LAK with a full core hole on r2SCAN geometries gives an O atom (neighbours Ga at 1.81 Å (which has 4 O), In at 2.09 Å (5 O), Zn at 2.18 Å (5 O), In at 2.41 Å (5 O)) in reduced-density amorphous InGaZnO4 (ρ = 4.75 g cm⁻³) (defect-free quenched configuration #8, spectral broadening 1 eV, measured ZnO peak used as the energy calibration standard) (remark: not checked against measurements; a learned potential made the glass) an O K-edge XAS peak cross-section (1st of 3 peaks) of 0.95 Mb, a σ_peak (O K-edge, 2nd of 3 peaks) of 0.72 Mb and an O K-edge XANES peak cross-section (peak 3 of 3) of 0.64 Mb.